Q: What does r2SCAN meta-GGA give for a (110) slab of cubic Mn2 U1 in Fd-3m (outermost layer a half layer of Mn, subsurface UMn)?
A: The surface energy γ is 1.75 J m⁻².

Q: What does r2SCAN meta-GGA give for a (001) slab of tetragonal Pd2 Si2 Tm1 in I4/mmm (outermost layer a half layer of Tm, subsurface Si)?
A: The surface energy γ is 1.90 J m⁻².

Q: What does r2SCAN meta-GGA give for a (0001) slab of rhombohedral In1 Na1 O2 in R-3m (outermost layer a half layer of Na, subsurface O)?
A: The surface energy γ is 1.09 J m⁻².

Q: What does r2SCAN meta-GGA give for a (001) slab of tetragonal In2 Mg3 Zn1 in P4/mmm (outermost layer a half layer of Mg, subsurface In)?
A: The surface energy γ is 0.77 J m⁻².

Task: estimate the r2SCAN meta-GGA result for the (11-20) surface of La2YMg6 in P6/mmm (ending in 3 Mg over La2Y).
Answer: surface energy γ 0.93 J m⁻²

Q: What does r2SCAN meta-GGA give for a (001) slab of orthorhombic Pr1 Pt1 in Cmcm (outermost layer Pr1 Pt1, subsurface Pr1 Pt1)?
A: The surface energy γ is 1.20 J m⁻².

Task: estimate the r2SCAN meta-GGA result for a (001) slab of orthorhombic Ag1 Cr1 F7 in Pnma (outermost layer 2 F (out of CrF<sub>2</sub>), subsurface F, Cr (out of CrF<sub>2</sub>), F, 2 F, F, Ag, Ag, F, 2 F, F, CrF<sub>2</sub>, F, F and CrF<sub>2</sub>).
Answer: surface energy γ 0.18 J m⁻²

Q: What does r2SCAN meta-GGA give for a (010) slab of monoclinic Cd1 Cu1 Ga1 S3 in Cm (outermost layer Cd1 Cu1 Ga1 S3, subsurface Cd1 Cu1 Ga1 S3)?
A: The surface energy γ is 0.45 J m⁻².